Calculated properties

When L12 Cu3Au [Pm-3m] is calculated with DFT-PBEsol, the DOS near EF (about ±0.2 eV) is 0.292 states/eV per atom, the Fermi velocity averaged over the Fermi surface is 8.536 10⁵ m/s, the arithmetic mean of the Voigt and Reuss shear moduli is 56.26 GPa, the Young's modulus (Voigt–Reuss–Hill average) is 152.1 GPa, the elastic stiffness c11 is 215.3 GPa and the elastic stiffness c12 is 148.9 GPa. When it is measured, the C11 is 190.7 GPa (single crystal) and the C12 is 135 GPa (L1_2, single crystal, 298 K). When Cu3Au (fcc, Fm-3m) is measured, the Young's modulus is 114.74 GPa (polycrystal).
We ran DFT (LDA) on gamma-molybdenum monocarbide [P6̄m2, #187] (under an applied pressure of 12 GPa) and found that its DOS near EF (about ±0.2 eV) is 0.202 states/eV per atom and its Fermi velocity averaged over the Fermi surface is 5.937 10⁵ m/s.